Simulation summary

(0 1 0)-oriented NiAgIn2 surface [Imm2], d_slab = 6.5 Å; HISS (remark: doubtful: the cell's symmetry or starting geometry may have kept it from a lower structure); DOS near E_F (about ±0.2 eV): 0.254 states/eV per atom